Compound  Symmetry  Theory  Modulus of rigidity [GPa]  Tensile modulus [GPa]
Cs6TeS  Imm2  r²SCAN+rVV10  3  8
CsCl-type BeCo  -  r²SCAN  119  299
Mn6Ta3Ti3Ge2Si4  P-62m, hexagonal  r²SCAN  93  231
Fe2GaCrO6  Pna21  r²SCAN+U  79  208
AgHgBr3  Pmn21  r²SCAN+rVV10  8  21
cobalt nickel silicide CoNi5Si3  Pnma, orthorhombic  r²SCAN  84  223
barium nickel copper nitride Ba2Ni2CuN2  C2/c, monoclinic  GGA-PBEsol  24  65
lutetium cobalt carbide LuCoC  P42/mmc, tetragonal  r²SCAN  73  187
Mg2ZnO3  R3m  r²SCAN  48  129
chromium manganese hydride Cr2Mn3H5  P-3m1, trigonal  r²SCAN  91  198
MnSr2BaPHF4  R3m, rhombohedral  r²SCAN  31  80
calcium platinum silicide Ca5PtSi2  I4/mcm, tetragonal  GGA-PBEsol  19  49
Mg2NiO3  P-3m1  r²SCAN+U  126  306
Mn4Rh2GaSi  P-4m2  r²SCAN  73  188
BeMn2F6  C2/c  r²SCAN+U  17  48
NaCuO2  Cmcm  r²SCAN+U  26  68